DFT results

With r²SCAN, we obtain for Cu(IO<sub>3</sub>)<sub>2</sub> (space group P2<sub>1</sub>) a magnetic moment of 0.00 μB/atom.
Calculations on Mg<sub>4</sub>Te<sub>3</sub>Se (space group R3m) with r2SCAN and r2SCAN+rVV10 yield a highest polar longitudinal frequency of 320 cm-1.
With r2SCAN+U, we obtain for Mg<sub>3</sub>Fe<sub>2</sub>O<sub>7</sub> (space group Cmc2<sub>1</sub>) a rms displacement along one axis at 298 K (Mg) of 0.082 Å, a rms displacement along one axis at 298 K (Fe) of 0.062 Å and a rms displacement along one axis at 298 K (O) of 0.077 Å.
With HSE06+SOC, we obtain for negative charge carriers (e⁻) in ZnInGaSe<sub>2</sub>S<sub>2</sub> (space group P1) a highest power factor over relaxation time (300 K) of 1.8 ×10¹⁰ W/(m K² s), a highest power factor over relaxation time (600 K) of 5.0 ×10¹⁰ W/(m K² s) and a highest power factor over relaxation time (900 K) of 8.9 ×10¹⁰ W/(m K² s).
With r2SCAN+SOC, we obtain for TlYS<sub>2</sub> (space group R-3m) a undoped conductivity over relaxation time (a, 900 K) of 0.00024 ×10¹⁸ per Ω m s and a undoped conductivity over relaxation time (c, 900 K) of 0.00053 ×10¹⁸ per Ω m s.
Calculations on CaSnO3 (space group R-3c) with r²SCAN (remark: has imaginary modes; without LO-TO splitting) yield a highest zone-center phonon of 757 cm-1.
Calculations on BaGa<sub>2</sub>GeS<sub>6</sub> (space group P1) with r²SCAN (remark: signs depend on the cell's orientation) yield a second-harmonic coefficient (d31) of 4.89 pm/V, a second-harmonic coefficient (d32) of -4.05 pm/V, a second-harmonic coefficient (d14) of 3.82 pm/V and a second-harmonic coefficient (d13) of 3.68 pm/V.
Calculations on θ-Al<sub>2</sub>O<sub>3</sub> (space group C2/m) with r²SCAN yield a highest phonon frequency of 960 cm-1, a highest longitudinal phonon frequency at gamma of 960 cm-1, a mean phonon frequency of 499 cm-1, a Debye temperature of the mean phonon frequency of 958 K, a widest phonon gap of 0 cm-1 and a zero point energy of 92.9 meV/atom. In the lab, Al2O3 (sapphire, R-3c) shows a Debye temperature of 980 K (single crystal, approximate value).
With r2SCAN+SOC, we obtain for negative charge carriers (e⁻) in AuI (space group P4<sub>2</sub>/ncm) a Seebeck coefficient at 300 K (doping 1e+18 per cm³) of -560 μV/K, a Seebeck coefficient at 300 K (doping 1e+19 per cm³) of -364 μV/K, a Seebeck coefficient at 300 K (doping 1e+20 per cm³) of -187 μV/K and a Seebeck coefficient at 300 K (doping 1e+21 per cm³) of -66 μV/K.
Calculations on mobile holes (h⁺) in ZnSeO<sub>4</sub> (space group Cmcm) with HSE06+SOC yield a Seebeck coefficient at 300 K (doping 1e+18 per cm³) of 636 μV/K, a Seebeck coefficient at 300 K (doping 1e+19 per cm³) of 438 μV/K, a Seebeck coefficient at 300 K (doping 1e+20 per cm³) of 245 μV/K and a Seebeck coefficient at 300 K (doping 1e+21 per cm³) of 87 μV/K.
With r2SCAN+U and HSE06, we obtain for spinel Li<sub>2</sub>NiGe<sub>3</sub>O<sub>8</sub> a static dielectric constant of 8.4.
With r2SCAN+U, we obtain for Ba4YMn3O12 (space group R-3m) (at 300 K) a cubic forces at classical thermal displacements percent of harmonic of 17, a four phonon percent of heat carrying phonons scattering of 16 and a tunnelling percent of conductivity of 16.
With HSE, we obtain for TiNbSbO<sub>6</sub> (space group P-1) an electronic permittivity of 5.38, a refractive index of 2.32, a birefringence of 0.127, a reflectance below the gap of 0.158 and an electronic polarisability of 15.7 Å³ per formula unit.
With r²SCAN, we obtain for B6P (space group R-3m) (at 600 K) a lattice thermal conductivity within one 100 nm grain (a) of 31 W/(m K), a lattice thermal conductivity within one 100 nm grain (b) of 31 W/(m K) and a lattice thermal conductivity within one 100 nm grain (c) of 29 W/(m K).
Calculations on mobile holes (h⁺) in KAsOF<sub>4</sub> (space group P2<sub>1</sub>/c) with HSE06+SOC (remark: The holes are so heavy that they may hop rather than move in bands, which the calculation assumes) yield a Seebeck coefficient at 300 K (doping 1e+18 per cm³) of 762 μV/K, a Seebeck coefficient at 300 K (doping 1e+19 per cm³) of 563 μV/K, a Seebeck coefficient at 300 K (doping 1e+20 per cm³) of 365 μV/K and a Seebeck coefficient at 300 K (doping 1e+21 per cm³) of 166 μV/K.
Calculations on MnAlSi (space group Pnma) with r²SCAN yield a highest phonon frequency of 532 cm-1, a mean phonon frequency of 318 cm-1, a Debye temperature of the mean phonon frequency of 610 K, a widest phonon gap of 0 cm-1, a zero point energy of 59.2 meV/atom and an isochoric specific heat at 298 K of 0.555 J/(g K).
Calculations on ScGeSe<sub>3</sub> (space group Cmc2<sub>1</sub>) with HSE06+SOC yield a undoped conductivity over relaxation time (c, 300 K) of 230 ×10¹⁸ per Ω m s, a undoped conductivity over relaxation time (c, 600 K) of 230 ×10¹⁸ per Ω m s and a undoped conductivity over relaxation time (c, 900 K) of 230 ×10¹⁸ per Ω m s.
With HSE, we obtain for the 2p3/2 core orbital of copper in orthorhombic Cu<sub>2</sub>GeSe<sub>3</sub> (space group Imm2) a binding energy from the Fermi level of 930.13 eV.
With r²SCAN, we obtain for Ba3Al10GeO20 (space group C2/m) (at 300 K) a lattice thermal conductivity within one 100 nm grain (a) of 3.1 W/(m K), a lattice thermal conductivity within one 100 nm grain (b) of 2.6 W/(m K) and a lattice thermal conductivity within one 100 nm grain (c) of 3.8 W/(m K).
Calculations on LiYSiO4 (space group P21/c) with r²SCAN yield a rms displacement at 298 K (Si, a) of 0.060 Å, a rms displacement at 298 K (Si, b) of 0.069 Å, a rms displacement at 298 K (Si, c) of 0.063 Å, a rms displacement at 298 K (O, a) of 0.080 Å, a rms displacement at 298 K (O, b) of 0.080 Å and a rms displacement at 298 K (O, c) of 0.082 Å.
With r²SCAN, we obtain for KBePO<sub>4</sub> (space group Pna2<sub>1</sub>) a strongest Raman line of 1013 cm-1, a strongest Raman line percent of area of 23, a strongest Raman line efficiency of 17 ×10⁻⁹ per cm per sr, a total Raman efficiency of 74 ×10⁻⁹ per cm per sr and a mean electronic permittivity of 2.40.
With r2SCAN+SOC, we obtain for negative charge carriers (e⁻) in BaZnCl<sub>4</sub> (space group Pbcn) a highest power factor over relaxation time (300 K) of 7.9 ×10¹⁰ W/(m K² s), a highest power factor over relaxation time (600 K) of 16 ×10¹⁰ W/(m K² s) and a highest power factor over relaxation time (900 K) of 23 ×10¹⁰ W/(m K² s).
Calculations on BaAg<sub>2</sub>SnTeS<sub>3</sub> (space group P1) with r2SCAN+rVV10 and r2SCAN (remark: signs depend on the cell's orientation) yield a piezoelectric strain coefficient (d21) of 7.4 pC/N, a piezoelectric strain coefficient (d22) of -18.3 pC/N, a piezoelectric strain coefficient (d23) of 8.5 pC/N, a piezoelectric strain coefficient (d24) of 0.3 pC/N, a piezoelectric strain coefficient (d25) of 14.0 pC/N and a piezoelectric strain coefficient (d26) of 23.3 pC/N.
With HSE, we obtain for MgTe<sub>2</sub>O<sub>5</sub> (space group Pbcn) an electronic permittivity of 3.95, a refractive index of 1.99, a birefringence of 0.116, a reflectance below the gap of 0.109 and an electronic polarisability of 13.8 Å³ per formula unit.